Computed values

| formula | space group | functional | highest Gamma-point phonon wavenumber of the calculated cell [cm⁻¹] | E_mix (ref. BaCu2Al and SrCu2Al, both R-3m) [meV/atom] |
|---|---|---|---|---|
| Al3Ba2Cu6Sr | C2/m, #12 | HSE06 hybrid DFT | 297.7 | 2.395 |